Calculations on the reaction [C6H4N3]* + HfCp(NMe2)3 → NMe2* + [C6H4N3]Hf(C5H5)(NMe2)2 (HfCp(NMe2)3 = (cyclopentadienyl)tris(dimethylamido)hafnium) at a full inhibitor layer of benzotriazole (bound by benzotriazole + OH* → C6H4N3* + H2O; 2.1 per nm²) on amorphous SiO2 surface bearing 4.1 OH groups per nm² (cell footprint 1.45 nm², gas pressure set to 10 Pa) with transition-state theory on optB88-vdW//r2SCAN+rVV10 (remark: not checked against measurements; an unconfirmed saddle; one patch of a glass that a learned potential made; the slab has a lower form; with estimated vibrations) yield a log10 of the rate constant of the reaction from the adsorbed state in s⁻¹ (250 °C) of -2.3.